Computed values

Formula; Space group; System; Functional; Result
CaY2Se4; P2/m; I-on-Se substitution (5-fold site), site fraction 1/16; DFT (LDA); "calculated widest gap in the density of states around E_F 1.101 eV; calculated HOMO-LUMO energy gap ΔE_HL 0.000 eV"
BaYbLuNiO5; Imm2; -; DFT-HSE06; average distance from Lu to its 7 nearest neighbors 2.318 Å
Sn4SiGe5; Cm; Bi-on-Sn substitution (site 2 of 4), site fraction 1/12; SOGGA; density of states within about 0.4 eV of the Fermi energy 0.184 states/eV per atom
NbFe8Al3; P3m1; Cd-on-Al substitution (next to 3 Al, 12 Fe and 1 Nb), site fraction 1/9; DFT-r2SCAN; "length of lattice vector a 4.820 Å; lattice parameter c 7.811 Å; average bond length at the dopant site (16 nearest neighbors) 2.872 Å; volumetric strain based on volume per atom 1.304 %"
HfZrTiPd2Ni2As4; Pm; -; DFT-PBEsol; calculated HOMO-LUMO energy gap ΔE_HL 0.000 eV
Ba3Ag2Au2In2; Cm; -; PET-MAD-S 1.6 (machine-learned potential); "S-wave velocity of the polycrystalline material 1.424 km s⁻¹; elastic-constant Debye temperature T_D 153.4 K"
BaN3Cl; P21/m; neutral N antisite on the Cl site, 30-atom supercell, referenced to the pure elements; DFT-PBEsol; E_form 6.8 eV
Ca2BiAs; P4/mmm; -; DFT-HSE06; density of states within about 0.4 eV of the Fermi energy 0.337 states/eV per atom